First-principles data

Crystal; Symmetry; Case; Method; Remark; Result; expt.
MoOI3* → MoOI2* + I* on Mo(110) already carrying 14.3 × 10¹⁴ Si adatoms/cm²; -; 1.12 nm² surface supercell; rev-vdW-DF2; this method missed its lab check on clean surfaces' barriers; "Ea from the adsorbed reactant 0.43 eV; transition-state energy relative to that on the clean surface, both referenced to the gas phase 4.03 eV"; -
gas-phase reaction HfCl3(NEt2) → HfCl3 + NEt2; -; -; a collision-limit estimate on CCSD(T)//PBE0-D3(BJ); not checked against measurements; "log10 k∞ (s⁻¹), upper bound, 200 °C -26.2; log10 k∞ (s⁻¹), upper bound, 300 °C -18.2; log10 k∞ (s⁻¹), upper bound, 400 °C -12.7"; -
amorphous mixed oxide of indium, gallium and zinc in the atomic proportions 2:1:1; -; "Ga atom (bonded to 4 O; 3.31 Å from the defect) at an O vacancy (charge +2; the missing O was bonded to 2 Ga and 1 Zn; nearest metals Zn at 2.0 Å, Ga at 2.2 Å, Ga at 2.3 Å, Ga at 2.5 Å and Ga at 3.3 Å)"; r²SCAN; "such values missed their lab check; a learned potential made the glass"; "⁷¹Ga NMR quadrupolar coupling parameter C_Q 11.5 MHz; ηQ 0.59"; -
pristine Cu(111); -; "isopropoxodimethylaluminium adsorbed on a full inhibitor layer of acetylacetone (enol) (bound by Hacac → C5H7O2* + ½ H2; 2.7 per nm²), 1.48 nm² surface unit cell, gas-phase pressure of 10 Pa"; transition-state theory on optB88-vdW//r2SCAN+rVV10; "not checked against measurements; the inhibitors move aside, over an unknown barrier; with estimated vibrations"; log10 of the equilibrium site occupancy (fraction of sites) by the intact molecule at 250 °C, neglecting reactions -0.3; -
amorphous mixed oxide of indium, gallium and zinc in the atomic proportions 2:2:1; -; O atom (bonded to 3 In and 1 Zn at 1.97 to 2.30 Å), defect-free quenched configuration #7; r²SCAN; "such values missed their lab check; a learned potential made the glass"; "¹⁷O QCC (C_Q) -2.71 MHz; ηQ 0.10"; -
beta-Si3N4; -; Ir on the Si site, charge-state-specific ground-state geometry; DD-r2SCAN; not checked against measurements; relaxation volume in charge state 0 6.3 Å3; -
perovskite SrTiO3 with 3 Sr replaced by Ba in a supercell of 4 formula units; -; lowest arrangement found, (110) film clamped to the lattice of SrRuO3, space group Pmm2; r2SCAN+rVV10; "not checked against measurements; for one orientation of the dopants"; calculated band gap 2.4 eV; -
an adlayer of SiCl on Ni/Si-terminated NiSi(111); -; 1.16 nm² cell; r2SCAN+rVV10//rev-vdW-DF2; "not checked against measurements; the surface itself rearranges"; adlayer energy of formation normalized per adsorbate, 5.2 adsorbates per nm², reference gases SiH4, HCl and H2 -1.51 eV; -
ZrAl3; I4/mmm; (103) surface, outer planes as cut: Zr/Al/Zr/Al at depths of 0.0/0.5/0.9/1.3 Å, axes: 4.0 × 4.0 × 17.3 Å; RPBE//rev-vdW-DF2; not checked against measurements; E_vac − EF 3.2 eV; ZrAl3 (phase not stated): work function 3.31 eV (1400 K, approximate)
Pca2₁ Hf0.5Zr0.5O2; -; (001) film, εxx = εyy = +2%, single SQS cell (Hf16Zr16O64); r2SCAN+rVV10; -; "volume per cation 34.45 Å3; average polar anion displacement relative to the fluorite structure 0.264 Å; mean biaxial stress (tension positive) 8.5 GPa"; -
amorphous Al2O3 between TiN(001) electrodes with 5.2 more O per nm²; -; "Al atom (bonded to 3 O at 1.72 to 1.77 Å and 1 N at 1.88 Å; bonded to the added N; 2.6 Å into the amorphous Al2O3 from the electrode's outer plane) at interstitial N (1.0 Å outside the electrode's outer plane) in a stack"; r2SCAN ΔSCF; "atoms' shifts narrowly missed their lab check; one small model of the interface; the stack has a lower, rebuilt form; includes a wider rearrangement of the stack; atoms move off their sites; the frozen core made Al's shifts 12% off in test molecules"; ΔEB(Al 2p) relative to the same atom in the defect-free system -0.62 eV; -
the reaction Ru(tmm)* → Ru(CH2C(CH)CH2)* + H* on Ru(0001); -; tmm: trimethylenemethane; optB88-vdW//rev-vdW-DF2; this method puts whole depositions too far uphill; reaction energy with each species adsorbed separately -0.44 eV; -
TiF* on N/Ti-terminated TiN(100); -; -; rev-vdW-DF2; this method missed its lab check; formation energy relative to Ti(s), HF(g) and H2(g) -0.59 eV; -
isolated neutral Br–Ta atom pair; -; lowest electronic state identified; scalar-relativistic r2SCAN; -; "gap from the lowest to the next electron configuration found with the atoms 1.3 Å apart 0.77 eV; gap from the lowest to the next electron configuration found with the atoms 1.4 Å apart 0.75 eV; gap from the lowest to the next electron configuration found with the atoms 1.5 Å apart 0.75 eV; gap from the lowest to the next electron configuration found with the atoms 1.6 Å apart 0.76 eV; gap from the lowest to the next electron configuration found with the atoms 1.8 Å apart 0.26 eV; gap from the lowest to the next electron configuration found with the atoms 2 Å apart 0.02 eV"; -
the gas-phase reaction Hf(OEt)4 + H2O → Hf(OH)(OEt)3 + EtOH; -; -; transition-state theory on r2SCAN-D4//PBE0-D3(BJ); "not checked against measurements; the saddle lies below the separated products; the reactants first form a complex; the barrier from the reactants' complex may be much higher"; "log10 of the pseudo-first-order rate coefficient (s⁻¹) at 200 °C under 100 Pa of the co-reactant 3.2; log10 of the pseudo-first-order rate coefficient (s⁻¹) at 300 °C under 100 Pa of the co-reactant 2.9; log10 of the pseudo-first-order rate coefficient (s⁻¹) at 400 °C under 100 Pa of the co-reactant 2.6"; -
gas-phase dissociation InMe2(NH3)⁺ → InMe2 + NH3⁺; -; -; ωB97M-V//ωB97X-D3(BJ); not checked against measurements; ΔE_diss(0 K) 5.59 eV; -
low-density a-InGaZnO4 (ρ = 4.75 g/cm³); -; "O atom (bonded to 1 In, 1 Ga and 1 Zn; to 1 In and 2 Ga without the defect; 1.46 Å from the defect) at interstitial H (charge +1; as a hydroxyl; nearest metals Ga at 2.2 Å, Zn at 2.3 Å, Zn at 2.4 Å, In at 3.1 Å and Ga at 3.1 Å)"; r²SCAN; "such values missed their lab check; a learned potential made the glass; includes a lasting rearrangement of the glass; the sign means little, as η is near 1"; "¹⁷O QCC (C_Q) 2.61 MHz; ηQ 0.93"; -
diamond cubic Si; -; Si self-interstitial, charge -1, spin 1/2, about C2v symmetry, nucleus: Si with 4 Si at 2.36 Å, 5.37 Å from the atom with the most spin, mean of 4 alike; DD-PBE0 on HSE06 geometries; "probably depends on the cell's size; sensitive to the k-mesh"; N↑ − N↓ in the atom's Voronoi cell 0.003 electrons; -
polar orthorhombic (Pca21) HfO2 with La on 6.25% of the cation sites and F on 3.12% of the anion sites; -; stress-free, one quasi-random Hf30La2O62F2 cell; HSE; not checked against measurements; direction-averaged optical permittivity 4.34; -
PtAl; #198; Al_Pt–Pt_i complex, most stable configuration found; PBEsol + dilute-defect thermodynamics; not checked against measurements; "Arrhenius formation energy at 300 °C at exact stoichiometry 4.66 eV; effective formation energy at 300 °C with 0.2 at.% excess Al 3.51 eV; effective formation energy at 300 °C with 0.2 at.% excess Pt 5.43 eV"; -
TiTaN2; I41/amd; an ordered alloy; r²SCAN; -; compression modulus 322 GPa; -
polar dissociation of an isolated MoHCl molecule to MoCl⁺ and H⁻ by electron impact; -; -; r2SCAN-D4//ωB97X-D3(BJ); not checked against measurements; thermochemical reaction threshold ΔE(0 K) 10.07 eV; -
w-AlN; -; C on the N site, total magnetic moment 0 μB for q = +5 and 1 μB for q = +4, metastable configuration at q = +4; HSE; "it has rearranged away from the named sites; an unsure charge correction"; "(5+/4+) level relative to the valence band maximum 0.41 eV; (5+/4+) level's depth below the conduction band minimum 5.18 eV"; -
non-crystalline RuO2 skin on Ru(0001) carrying 3.8 OH groups per nm² (native oxide of ruthenium, modelled); -; full inhibitor layer of aniline (bound by aniline + OH* → C6H6N* + H2O), inhibitor coverage 3.8 nm⁻² (molecules), 1.57 nm² cell; r2SCAN+rVV10; "this method missed its lab check on layers' densities and losses; one patch of a glass that a learned potential made; sensitive to the site; the layer with a gap isn't in its best packing"; ΔEr of re-attaching the weakest-held molecule -0.62 eV; -
gaseous Sc(nPr)3; -; -; PBE0-D3(BJ); -; "r(Sc-C) between the central atom and the ligand 2.189 Å; IAO net atomic charge on the central scandium atom 1.24 e; central-atom Sc charge from Bader charge analysis 1.83 e"; -
wurtzite AlN with Zn on 16.7% of the cation sites and Si on 16.7% of the cation sites; -; (0001) film at -2% biaxial strain, one quasi-random Al32Zn8Si8N48 cell; LDA; not checked against measurements; "a 3.018 Å; c-axis lattice constant 5.024 Å"; -
interstitial H in amorphous In-Zn oxide (In:Zn = 1:1); -; charge +1, as a hydroxyl whose O is bonded to In at 2.26 Å, In at 2.27 Å, In at 2.37 Å, with the next O 2.05 Å from H; r²SCAN; "a learned potential made the glass; this method's wavenumbers just missed their lab check"; "O-H stretching frequency in the harmonic approximation 3500 1/cm; bond length d(O-H) 0.978 Å; net atomic charge of H from Bader analysis 0.58 e"; -
incorporated water (one molecule, as H2O or two hydroxyls) in amorphous In-Ga-Zn-O with [In]:[Ga]:[Zn] = 1:1:4; -; -; r²SCAN; "a learned potential made the glass; not checked against measurements, and a related check on crystals missed"; standard deviation over sites beside voids of the energy as two hydroxyls less that as the whole molecule 0.63 eV; -
polar orthorhombic (Pca21) Hf0.5Zr0.5O2 with Pb on 3.12% of the cation sites and compensating vacancies on 1.56% of the O sites; -; zero stress, one Zr16Hf15PbO63 special quasirandom structure (SQS); HSE; not checked against measurements; direction-averaged optical permittivity 4.61; -
vitreous SiO2; -; one H2O molecule, at the limiting aperture of a single model cell, centered 2.48 Å from the closest atom of the undeformed glass, with a nearest contact of 1.86 Å from diffusant H to network O; rev-vdW-DF2 on r2SCAN+rVV10 geometries; "the same calculation in r2SCAN+rVV10 missed its lab check on average over such films; a learned potential made the glass; the gas only turns or shifts at the saddle; the barrier is only a lower bound for its path; one of the path's saddles is unconfirmed, so the barrier may be too low; the top is approximate, as no saddle converged"; "activation energy for permeation, from the gas phase to the top of the easiest path through the glass -0.12 eV; percolation barrier for diffusion through the glass, measured from the deepest site 0.26 eV"; -
MoHCl2⁺ + H + 2e⁻ channel in electron ionization of gaseous MoH2Cl2; -; -; CCSD(T)//ωB97X-D3(BJ); not checked against measurements; thermochemical reaction threshold ΔE(0 K) 11.23 eV; -
layered hexagonal AlN alloyed with Mg and Si (4.17% and 4.17% of the cation sublattice, respectively), flat layers imposed; -; zero stress, one Al44Mg2Si2N48 special quasirandom structure (SQS); r2SCAN+rVV10; not checked against measurements; "a 3.292 Å; c-axis lattice constant 4.136 Å"; -